First-principles data

bare Mo(110), (diisopropylamino)silane adsorbed on a full inhibitor layer of butanethiol (bound by BuSH → C4H9S* + ½ H2; 5.9 per nm²), less one molecule per cell,, 1.54 nm² cell by r2SCAN+rVV10 → smallest separation between an Si atom of the molecule and an H atom of an inhibitor 2.94 angstrom, height of the precursor Si atom above the topmost heavy atom of the undisturbed layer 3.1 angstrom, total Bader charge of the adsorbed molecule 0.01 e
clean (0001) surface of ruthenium, tris(dimethylamino)silane adsorbed on a full inhibitor layer of (dimethylamino)trimethylsilane (bound by SiMe3(NMe2) → SiC5H14N* + ½ H2; 1.9 per nm²), surface cell area 1.57 nm² by r2SCAN+rVV10 → smallest separation between an Si atom of the molecule and an H atom of an inhibitor 2.91 angstrom, height of the precursor Si atom above the topmost heavy atom of the undisturbed layer 2.2 angstrom, total Bader charge of the adsorbed molecule 0.01 e